Simulation summary

According to DFT-r2SCAN, the (011) surface of CsHSi2O5 (Pnma) (ending in half a plane of H over O, from the bulk band edges) has an electron affinity χ of 0.8 eV.

At the DFT-HSE06 level, the (100) surface of K3ZnH5 (I4/mcm) (ending in K over 2 H, from the bulk band edges) shows an electron affinity χ of -0.5 eV.